Calculated properties

formula & symmetry & case & functional & remark & result \\
\hline
bare RuAl(110) & - & F atom (bonded to Al of the surface; one of 2 alike) of reacted ClF3 (split into Cl (on Al and Ru), F (on Al and Ru) and 2 × F (on Al)), coverage 1.00 per nm² & r2SCAN on r2SCAN+rVV10 geometries & other products may be lower & ground-state partial charge on F from Bader analysis -0.83 e; QTAIM charge of F in the presence of the core hole, including the hole's charge -0.10 e; number of electrons gained by the adsorbate on core-hole formation from Bader analysis, which overestimates the charge transfer 0.31; spread of the F 1s initial-state shifts across like atoms (highest minus lowest) 0.08 eV \\
OH-terminated α-cristobalite SiO$_2$(101) bearing 4.9 single Si–OH groups per square nanometer & - & F atom (bonded to Sn; one of 2 alike) of intact adsorbed SnF4, areal coverage of 0.61 per square nanometer & r2SCAN on r2SCAN+rVV10 geometries & - & ground-state partial charge on F from Bader analysis -0.71 e; QTAIM charge of F in the presence of the core hole, including the hole's charge 0.04 e; number of electrons gained by the adsorbate on core-hole formation from Bader analysis, which overestimates the charge transfer 0.13; spread of the F 1s initial-state shifts across like atoms (highest minus lowest) 0.08 eV \\
amorphous Al2O3 with 7.2 F per nm² & - & surface F atom (bonded to Al; 0.1 Å below the adsorbate-free surface's top heavy atom) beside intact adsorbed TiCl4, coverage 0.90 per nm² & r2SCAN on r2SCAN+rVV10 geometries & one small patch, and a learned potential made the glass; the surface is metastable, as it has a lower form; partly dissociated, with a bond stretched by over 18%; a bond of the surface opens & ground-state partial charge on F from Bader analysis -0.84 e; QTAIM charge of F in the presence of the core hole, including the hole's charge 0.03 e \\
pristine Cu(111) & - & F atom (bonded to Ge) of intact adsorbed GeF4, areal coverage of 1.14 per square nanometer & r2SCAN on r2SCAN+rVV10 geometries & at best metastable, as a reacted form is lower & ground-state partial charge on F from Bader analysis -0.69 e; QTAIM charge of F in the presence of the core hole, including the hole's charge 0.01 e; number of electrons gained by the adsorbate on core-hole formation from Bader analysis, which overestimates the charge transfer 0.59 \\
OH-terminated m-HfO$_2$($\bar{1}$11) (terminal OH: 2.3 nm⁻², bridging OH: 2.3 nm⁻²) & - & F atom (bonded to W, and to Hf of the surface; one of 3 alike) of intact adsorbed WF6, areal coverage of 0.76 per square nanometer & r2SCAN on r2SCAN+rVV10 geometries & - & ground-state partial charge on F from Bader analysis -0.71 e; QTAIM charge of F in the presence of the core hole, including the hole's charge -0.03 e; number of electrons gained by the adsorbate on core-hole formation from Bader analysis, which overestimates the charge transfer 0.22; spread of the F 1s initial-state shifts across like atoms (highest minus lowest) 0.29 eV \\
wurtzite GaN & P6$_3$mc & P$_{\mathrm{N}}$–F$_{\mathrm{i}}$ complex, charge -1, atom: F with 3 Ga at 1.95 to 2.13 Å, 5 N at 2.34 to 2.47 Å and 1 P at 2.37 Å, part of the defect & DFT (r2SCAN) & - & ground-state q$_{Bader}$(F) -0.84 e \\
Ti$_2$N & P4$_2$/mnm & F hopping between interstitial positions, at the highest-energy saddle point for 3D diffusion, F coordinated by 4 Ti and 3 N & DFT (r2SCAN) & - & Bader charge on F -0.82 e; volume of the F atom's Bader basin 7.9 Å^3 \\
pristine Ir(111) & - & F atom (bonded to Ir of the surface; one of 2 alike) of reacted XeF2 (split into Xe (on Ir) and 2 × F (on Ir)), areal coverage of 0.98 per square nanometer & r2SCAN on r2SCAN+rVV10 geometries & other products may be lower & ground-state partial charge on F from Bader analysis -0.58 e; QTAIM charge of F in the presence of the core hole, including the hole's charge 0.00 e; number of electrons gained by the adsorbate on core-hole formation from Bader analysis, which overestimates the charge transfer 0.48 \\
bare amorphous InGaZnO4 & - & F atom (bonded to C; F-C 1.39 Å) of intact adsorbed hexafluorobutadiene, coverage 0.86 per nm² & r2SCAN on r2SCAN+rVV10 geometries & one small patch, and a learned potential made the glass; a bond of the surface opens & ground-state partial charge on F from Bader analysis -0.65 e; QTAIM charge of F in the presence of the core hole, including the hole's charge 0.06 e; number of electrons gained by the adsorbate on core-hole formation from Bader analysis, which overestimates the charge transfer 0.38 \\
TiN & Fm$\bar{3}$m & F hopping between interstitial positions, at the energy maximum along the 3D migration pathway, 4 Ti and 2 N around F, host N pushed off regular sites & DFT (r2SCAN) & - & Bader charge on F -0.78 e; volume of the F atom's Bader basin 7.6 Å^3 \\
4H-SiC & - & F$_{\mathrm{i}}$–F$_{\mathrm{i}}$ complex, 4H polytype, charge 0, atom: F with 3 Si at 1.84 to 2.06 Å, 1 F at 2.13 Å and 5 C at 2.31 to 2.34 Å, part of the defect & DFT (r2SCAN) & - & ground-state q$_{Bader}$(F) -0.94 e \\
pristine Rh(111) & - & F atom (bonded to Ta; one of 3 alike) of intact adsorbed TaF5, areal coverage of 1.01 per square nanometer & r2SCAN on r2SCAN+rVV10 geometries & - & ground-state partial charge on F from Bader analysis -0.65 e; QTAIM charge of F in the presence of the core hole, including the hole's charge 0.02 e; number of electrons gained by the adsorbate on core-hole formation from Bader analysis, which overestimates the charge transfer 0.53; spread of the F 1s initial-state shifts across like atoms (highest minus lowest) 0.30 eV \\
bare Ru(0001) & - & F atom (in F3W; bonded to W) of the adsorbed product of the step WF4* → WF3* + F* (earlier: WF6 dissociates at its bond to F, then the fragment gives F to the face), coverage 0.99 per nm² & r2SCAN on r2SCAN+rVV10 geometries & the product may have lower forms & ground-state partial charge on F from Bader analysis -0.62 e; QTAIM charge of F in the presence of the core hole, including the hole's charge 0.02 e; number of electrons gained by the adsorbate on core-hole formation from Bader analysis, which overestimates the charge transfer 0.91 \\
Mo(110) slab with a p(2×1) array of O adatoms in threefold-coordinated hollows (½ monolayer) & - & F atom (bonded to C, and to Mo of the surface; one of 3 alike) of intact adsorbed hexafluorobutadiene, areal coverage of 0.89 per square nanometer & r2SCAN on r2SCAN+rVV10 geometries & a bond of the surface opens & ground-state partial charge on F from Bader analysis -0.65 e; QTAIM charge of F in the presence of the core hole, including the hole's charge 0.01 e; number of electrons gained by the adsorbate on core-hole formation from Bader analysis, which overestimates the charge transfer 0.52; spread of the F 1s initial-state shifts across like atoms (highest minus lowest) 0.23 eV \\
non-crystalline Si$_3$N$_4$ functionalized with NH$_2$ at 4.3 groups/nm² and NH at 4.3 groups/nm² & - & F atom (bonded to Si; F-Si 1.62 Å) of intact adsorbed SiF4, areal coverage of 0.86 per square nanometer & r2SCAN on r2SCAN+rVV10 geometries & one small patch, and a learned potential made the glass; the surface is metastable, as it has a lower form; at best metastable, as a reacted form is lower & ground-state partial charge on F from Bader analysis -0.84 e; QTAIM charge of F in the presence of the core hole, including the hole's charge 0.00 e; number of electrons gained by the adsorbate on core-hole formation from Bader analysis, which overestimates the charge transfer 0.08 \\
F-terminated Si(100)-(2×1) (one F per dimer atom) & - & F atom (bonded to Si of the surface; one of 2 alike) of reacted XeF2 (split into Xe (with no bond to the surface) and 2 × F (on Si)), areal coverage of 0.85 per square nanometer & r2SCAN on r2SCAN+rVV10 geometries & other products may be lower & ground-state partial charge on F from Bader analysis -0.83 e; QTAIM charge of F in the presence of the core hole, including the hole's charge -0.03 e; number of electrons gained by the adsorbate on core-hole formation from Bader analysis, which overestimates the charge transfer 0.18; spread of the F 1s initial-state shifts across like atoms (highest minus lowest) 0.23 eV \\